When Sc4PbAsTe2 (P2/m) is calculated with PET-OMat-S (machine-learned potential), the bulk modulus B0 is 64 GPa.
We ran DFT (LDA) on Na3TaSe4 (I-42m) and found that its single-crystal elastic constant C33 is 27.88 GPa, its single-crystal elastic constant C44 is 2.82 GPa, its Poisson's ratio νH in the Hill approximation is 0.436, its polycrystalline P-wave velocity is 2.711 km s⁻¹, its isotropic aggregate VS is 0.910 km s⁻¹ and its θD^el is 99.00 K.
When B5PAs3Sb (R3m, no. 160) ((0001) biaxial strain, ε = -0.5%) is calculated with DFT-r2SCAN, the relative change in the (0001) interplanar spacing is 0.111 %.
When Sc2MnFeIr2Al2 (P-4m2, no. 115) is calculated with DFT-PBEsol, the frequency of the lowest Γ-point optical mode (negative values denote imaginary frequencies) is 90.84 cm^-1.
We ran PET-MAD-S 1.6 (machine-learned potential) on In2Ga4PSb5 (P3m1, no. 156) and found that its atomic volume is 29 A^3/atom.
We ran HSE12 on V3Mo3Sn2 (R-3) and found that its DOS near EF (about ±0.4 eV) is 0.348 states/eV per atom.
When Na2ScBiSe2S2 (P2/m) (+1% biaxial strain in the (001) plane) is calculated with vdW-DF-cx, the atomic volume is 24 A^3/atom.
We ran DFT-PBEsol on Ag3TaSSe3 (R3m, no. 160) ((11-20) biaxial strain, ε = -1%) and found that its atomic volume is 28 A^3/atom.